Computed values

- CuAl2Se4(101) slab in I-42m, no. 121, 19.1 Å thick film: LDA work function Φ 5.82 eV
- Ti6Al2O(10-10) slab in P-3m1, no. 164, 9.9 Å thick film: PBEsol work function Φ 4.11 eV
- PtTe5(100) slab in P2/m, no. 10, 20.4 Å thick film: HSE06 work function Φ 5.09 eV
- EuZn2Sn2(100) slab in P4/nmm, no. 129, 9.1 Å thick film: r2SCAN work function Φ 3.88 eV
- MgRhSb(110) slab in F-43m, no. 216, 13.1 Å thick film: r2SCAN work function Φ 4.18 eV
- Ca2LaIr(010) slab in Pnma, no. 62, 4.8 Å thick film: PBEsol work function Φ 2.50 eV
- Rb2TcBr2I4(001) slab in C2/m, no. 12, 6.3 Å thick film: PBEsol (remark: doubtful: a label or description may not fit the structure that was computed) work function Φ 5.09 eV
- Ta5W4Pd(101) slab in P4/mmm, no. 123, 12.7 Å thick film: HSE06 work function Φ 3.91 eV
- BaY2Ag3(110) slab in P4/mmm, no. 123, 10.5 Å thick film: HSE06 work function Φ 2.82 eV
- AgCu5 in Cmmm, (100) surface, 10.9 Å film: r2SCAN work function Φ 4.50 eV
- ScRhAs(10-10) slab in P-62m, no. 189, 11.4 Å thick film: HSE03 work function Φ 3.54 eV
- Fe4Al3Si(110) slab in P4/mmm, no. 123, 4.0 Å thick film: PBEsol work function Φ 4.55 eV